Within r2SCAN on HSE06 geometries, a vacancy of O next to a vacancy of Si in α-quartz SiO2 [P3221] (charge -1, spin 1/2, about C1 symmetry, nucleus: O with 1 Si at 1.60 Å, 2.43 Å from the atom with the most spin) (remark: in a test radical the isotropic part was over 25% off the all-electron value) is found to have a ¹⁷O A_iso of -98.4 MHz and an electron–nuclear dipolar coupling constant T for ¹⁷O (A∥ = A_iso + 2T) of -71.4 MHz.